DFT results

We ran r2SCAN+U on SnV(PO4)2 (P21/m) and found that its electron effective mass along b is 0.48 m_0, its me* (13° from c*) is 0.71 m_0 and its electron effective mass me* at 13° from a is 0.96 m_0.
When La3Pd2In3 (P-62m) is calculated with r2SCAN meta-GGA, the La–Pd nearest-neighbor distance is 3.09 Å and the Pd–In nearest-neighbor distance is 3.11 Å.
When Gd3ZnO (Pm-3m) is calculated with r2SCAN meta-GGA, the size of the Zn NMR quadrupolar coupling CQ is 1.29 MHz, the maximum zinc nuclear quadrupole resonance (NQR) frequency is 0.387 MHz, the Vzz(O) is 0.18 ×10²¹ V/m², the EFG asymmetry parameter η at the O site is 0.00, the size of the O NMR quadrupolar coupling CQ is 0.112 MHz and the maximum oxygen nuclear quadrupole resonance (NQR) frequency is 0.034 MHz.
When Sn₃BrF₅ (P2₁/c) is calculated with r2SCAN meta-GGA, the hole effective mass mh* at 4° from the (100) normal is 1.1 m_0, the hole effective mass along the b axis is 4.2 m_0 and the hole band mass in a direction inclined at 4° to [001] is 4.4 m_0.
We ran r2SCAN meta-GGA on CoNiPd₂As₂ (Ibam) and found that its K0 is 166 GPa.
When RbTl₂PuBr₆ (P2₁/c) is calculated with r2SCAN+U, the formation energy is -1.6 eV/atom.
When PaCmO₄ (R-3m) is calculated with r2SCAN meta-GGA, the in-plane electron effective mass m*ab is 3.4 m_0 and the electron effective mass along c is 7.6 m_0.
When AgPtGaO₄ (Imma) is calculated with r2SCAN meta-GGA, the electron DOS effective mass is 0.56 m_0, the effective conduction band density of states (300 K) is 1e+19 cm⁻³, the energy separation between the two lowest conduction bands is 0.50 eV, the effective mass (holes) is 2.8 m_0, the effective hole mass for density of states calculations is 4.5 m_0 and the NV (300 K) is 2.4e+20 cm⁻³.
We ran r2SCAN shifted to the HSE06 gap on Ti₃O₃N₂ (Cm) and found that its index of refraction at 589 nm along a principal axis tilted 44° from a is 2.71, its RI at 589 nm (43° from the c axis) is 2.83 and its RI at 589 nm (along b) is 2.86.
When Fe2AsTe3 (Pm) is calculated with r2SCAN meta-GGA (remark: metallic, and in good metals electrons carry most of the heat), the B/G ratio is 1.17, the longitudinal speed of sound is 4.73 km s⁻¹, the transverse speed of sound is 2.99 km s⁻¹, the mean sound velocity vm is 3.29 km s⁻¹, the Debye temp. is 359 K and the lower limit of lattice thermal conductivity is 0.80 W/m·K.
We ran r2SCAN+rVV10 on Sr₂GeAs₂ (P2₁/c) and found that its elastic stiffness constant C46 is -5.7 GPa.
When CoSeO₄·5H₂O (P-1) is calculated with r2SCAN+U+rVV10, the calculated energy band gap is 3.5 eV.
We ran r2SCAN shifted to the HSE06 gap on MgCdNp2O8 (Cmmm) and found that its index of refraction for a-polarized light (589 nm) is 2.25, its RI at 589 nm (along b) is 1.99 and its refractive index n in the crystallographic c direction at λ = 589 nm is 2.35.
When BaMn2FeSi2O9 (C2) is calculated with r2SCAN+U, the mean Bader effective charge QB of Ba is 1.66 e, the mean Bader effective charge QB of Mn is 1.70 e, the mean Bader effective charge QB of Fe is 1.92 e, the mean Bader effective charge QB of Si is 3.32 e and the mean Bader effective charge QB of O is -1.51 e.
When Pd5Ge (C2/m) is calculated with r2SCAN meta-GGA, the plasma frequency is 5.09 eV, the rms Fermi velocity ⟨v_F²⟩^(1/2) is 5.21 ×10⁵ m/s, the resistivity–mean free path product (ρλ) is 10.6 ×10⁻¹⁶ Ω m², the lowest Drude plasma frequency is 4.43 eV, the maximum Drude plasma frequency is 5.42 eV and the figure of merit ρλ along the optimal transport axis is 8.58 ×10⁻¹⁶ Ω m².
We ran r2SCAN meta-GGA on La₂Co₂Rh₃B₄ (Fmmm) and found that its mean Bader effective charge QB of La is 1.51 e, its mean Bader effective charge QB of Co is -0.16 e, its mean Bader effective charge QB of Rh is -0.43 e and its mean Bader effective charge QB of B is -0.36 e.